Computed values

GaKSe2 (space group C2/c)
functional: DFT-r2SCAN
bulk modulus: 17 GPa